First-principles data

Task: estimate the rVV10 result for TiVB4 [P6/mmm].
Answer: volume 8.2 A^3/atom

Q: What does PET-OMat-S (machine-learned potential) give for Ti2Ta2C3 [C2/m]?
A: The volume is 12.2 A^3/atom.

Q: What does LDA give for VWN [Imma]?
A: The volume is 10.9 A^3/atom.

Task: estimate the rev-vdW-DF2 result for Zr4O [Pm-3m].
Answer: volume 18.5 A^3/atom

Task: estimate the SevenNet-0 (machine-learned potential) result for CoNi3Cu2Sn2 [Fmmm] (at 6 GPa).
Answer: volume 12.9 A^3/atom

Task: estimate the PBEsol result for PtNiCuAl3 [P3m1] (-2.4% uniaxial strain along [1-100]).
Answer: volume 12.9 A^3/atom

Q: What does r2SCAN+D3(BJ) give for Sc2HfN [Immm]?
A: The volume is 17.8 A^3/atom.

Q: What does r2SCAN give for NbW2Mo [F-43m]?
A: The volume is 16.2 A^3/atom.

Task: estimate the r2SCAN result for Ta2CoAl3 [R-3m] (at 7.5 GPa).
Answer: volume 14.0 A^3/atom

Q: What does r2SCAN+D3(BJ)-ATM give for RbMg4SbBi2 [P4/mmm]?
A: The volume is 31.4 A^3/atom.

Q: What does PET-MAD-S 1.6 (machine-learned potential) give for BeCuAgGeS4 [I-4]?
A: The volume is 18.5 A^3/atom.

Task: estimate the r2SCAN0 result for CsRbC2N2 [Pmm2].
Answer: volume 28.9 A^3/atom